First-principles data

At the r2SCAN+rVV10 level, layered hexagonal (held flat) Al0.75Sc0.25N with Ca on 4.17% of the cation sites and O on 4.17% of the anion sites (stress-free, one quasi-random Al34Sc12Ca2N46O2 cell) shows a volume per cation site of 21.73 Å3 and an axial ratio of 1.266.